Calculated properties

Compound; Symmetry; Case; lab value; Method; Remark; Result
In10GaGe (indium gallium germanide); No. 5; -; -; AM05; -; density of electronic states g(E) within roughly 0.4 eV on either side of the Fermi level 0.438 states/eV per atom
W3ZrSe8 (tungsten zirconium selenide); No. 25; [001] axis strained uniaxially by +0.5%; -; DFT-PBEsol; -; density of electronic states g(E) within roughly 0.4 eV on either side of the Fermi level 0.321 states/eV per atom
Ta3V8W; R3m; -2.4% biaxial strain in the (0001) plane; -; DFT-PBE; -; "density of electronic states g(E) within roughly 0.4 eV on either side of the Fermi level 0.795 states/eV per atom; energy difference ΔE with respect to the unstrained lattice 15.99 meV per atom; average of the two in-plane principal stresses (tension taken as positive) -7.767 GPa"
TaWN2 (tantalum tungsten nitride); No. 25; (001)-plane biaxial strain: +0.75%; -; DFT-PBEsol; -; density of electronic states g(E) within roughly 0.4 eV on either side of the Fermi level 0.389 states/eV per atom
WReSe2Te2; P3m1; -; -; DFT (LDA); -; "density of electronic states g(E) within roughly 0.4 eV on either side of the Fermi level 0.472 states/eV per atom; largest single-site spin moment (m_max) 0.027 Bohr magnetons"
intermetallic W3Mo3Co7; No. 160; -; -; DFT (r2SCAN); -; "density of electronic states g(E) within roughly 0.4 eV on either side of the Fermi level 1.039 states/eV per atom; degree of spin polarisation around EF -22.55 %; largest single-site spin moment (m_max) 1.870 Bohr magnetons"
ZrPtS2Se2; P-3m1; +2.25% shear strain between [1-100] and [11-20]; -; PBE+D3(BJ); -; "density of electronic states g(E) within roughly 0.4 eV on either side of the Fermi level 0.154 states/eV per atom; energy difference ΔE with respect to the unstrained lattice 1.827 meV per atom; shear stress component 1.242 GPa"
TaWSe4 (tantalum tungsten selenide); No. 164; (0001)-plane biaxial strain: -0.5%; -; r2SCAN+D3(BJ); -; "density of electronic states g(E) within roughly 0.4 eV on either side of the Fermi level 0.337 states/eV per atom; energy difference ΔE with respect to the unstrained lattice 0.818 meV per atom; average of the two in-plane principal stresses (tension taken as positive) -1.175 GPa"
Nb5Mn5Si6; P31m; -; -; DFT-PBE; -; "density of electronic states g(E) within roughly 0.4 eV on either side of the Fermi level 0.797 states/eV per atom; degree of spin polarisation around EF -6.57 %; largest single-site spin moment (m_max) 2.682 Bohr magnetons"
intermetallic Rb4Au7Sn2; No. 166; [0001] axis strained uniaxially by +1.5%; -; DFT (LDA); -; density of electronic states g(E) within roughly 0.4 eV on either side of the Fermi level 0.255 states/eV per atom
GeIr4Pd4Si7; No. 6; -; -; PW91; -; density of electronic states g(E) within roughly 0.4 eV on either side of the Fermi level 0.234 states/eV per atom
HfZr2TiSi4 (hafnium zirconium titanium silicide); No. 6; (001)-plane biaxial strain: -1%; -; DFT-PBE; doubtful: the average over energy may be far from the value at the Fermi level itself, and can even change the other way; density of electronic states g(E) within roughly 0.4 eV on either side of the Fermi level 0.342 states/eV per atom
Fe3CoNi8; Pmmm; -; -; DFT-PBE; -; "density of electronic states g(E) within roughly 0.4 eV on either side of the Fermi level 0.786 states/eV per atom; degree of spin polarisation around EF -53.76 %; largest single-site spin moment (m_max) 2.810 Bohr magnetons"
L12 MnPt3; No. 221; ferromagnetic; MnPt3 (Cu3Au type, Pm-3m): ordered moment 3.64 μB (for Mn, ordered state); DFT-PBE; -; "density of electronic states g(E) within roughly 0.4 eV on either side of the Fermi level 0.791 states/eV per atom; degree of spin polarisation around EF 33.98 %; largest single-site spin moment (m_max) 3.746 Bohr magnetons"
HfTi2TaO8 (hafnium titanium tantalum oxide); No. 44; in the HfTi2VO8 lattice; -; DFT (r2SCAN); -; "density of electronic states g(E) within roughly 0.4 eV on either side of the Fermi level 0.295 states/eV per atom; degree of spin polarisation around EF 74.08 %; largest single-site spin moment (m_max) 0.453 Bohr magnetons"
ReMoO5 (rhenium molybdenum oxide); No. 9; +2% (100) biaxial strain, out-of-plane dimension fixed; -; WC; -; density of electronic states g(E) within roughly 0.4 eV on either side of the Fermi level 0.367 states/eV per atom
Ti3Cu2Al; Pmmn; +2.4% uniaxial strain along [010], other dimensions held; -; DFT (r2SCAN); -; density of electronic states g(E) within roughly 0.4 eV on either side of the Fermi level 0.537 states/eV per atom
intermetallic CoPd3Cu2Sn6; No. 164; [0001] axis strained uniaxially by -3%; -; DFT-PBE; doubtful: the average over energy may be far from the value at the Fermi level itself, and can even change the other way; density of electronic states g(E) within roughly 0.4 eV on either side of the Fermi level 0.494 states/eV per atom
intermetallic FePt2Ni9; No. 123; -; -; DFT-PBE; -; "density of electronic states g(E) within roughly 0.4 eV on either side of the Fermi level 1.276 states/eV per atom; degree of spin polarisation around EF -54.77 %; largest single-site spin moment (m_max) 2.906 Bohr magnetons"
W2MoN3; P3m1; +2% biaxial strain in the (0001) plane, other dimensions held; -; AM05; -; "density of electronic states g(E) within roughly 0.4 eV on either side of the Fermi level 0.699 states/eV per atom; average of the two in-plane principal stresses (tension taken as positive) 11.13 GPa"
intermetallic TaAl5; No. 164; -; -; DFT-PBEsol; -; density of electronic states g(E) within roughly 0.4 eV on either side of the Fermi level 0.464 states/eV per atom
Mn3SnP (manganese tin phosphide); No. 166; -; -; DFT (LDA); -; "density of electronic states g(E) within roughly 0.4 eV on either side of the Fermi level 0.747 states/eV per atom; largest single-site spin moment (m_max) 2.623 Bohr magnetons"
Ta2NbCN2; Imm2; -2% biaxial strain in the (001) plane; -; vdW-DF-C09; -; density of electronic states g(E) within roughly 0.4 eV on either side of the Fermi level 0.237 states/eV per atom
TaNbS4; P-3m1; +2.4% uniaxial strain along [1-100], other dimensions held; -; optB88-vdW; -; density of electronic states g(E) within roughly 0.4 eV on either side of the Fermi level 0.499 states/eV per atom